Within r²SCAN, Hf2PbSiO8 (space group Cmm2) is found to have a volume of 11.5 Å³ per atom.
Within GGA-PBEsol, AuAg2Zn (space group I-4m2) is found to have a resistivity at 300 K of 5.1 μΩ cm.
Within r²SCAN, HfAuIn (space group P4/nmm) is found to have a volume of 21.1 Å³ per atom.
CaBiAsO6 (space group P312) was studied in BEEF-vdW, where its elastic constant C13 equals 41.95 GPa, its elastic constant C33 equals 107.1 GPa, its elastic constant C44 equals 36.49 GPa, its Poisson's ratio (Hill average) equals 0.283, its longitudinal speed of sound in a polycrystal equals 5.205 km/s and its transverse speed of sound in a polycrystal equals 2.861 km/s.
K2SnPbF6 (space group Pm) was studied in rev-vdW-DF2 (remark: doubtful), where its hole mass (harmonic mean over directions) equals 2.510 m_e.
Within r²SCAN, CsNa2Bi (space group Pmmn) (at 6 GPa) is found to have a calculated band gap of 0.96 eV.
Within GGA-PBEsol, VFe4AlPb2 (space group R-3m) is found to have a density of states within about 0.2 eV of the Fermi level of 0.696 states/eV per atom, a shear modulus (Hill average) of 70.05 GPa, a Young's modulus (Hill average) of 186.9 GPa, an elastic constant C11 of 286.2 GPa, an elastic constant C12 of 138.8 GPa and an elastic constant C13 of 145.6 GPa.
Within r²SCAN, ZnPd3Cu4 (space group Im-3m) (remark: doubtful: the cell and its end members may not have kept one structure) is found to have an energy of mixing from PdCu and ZnCu in the Pm-3m structure of -41.48 meV/atom.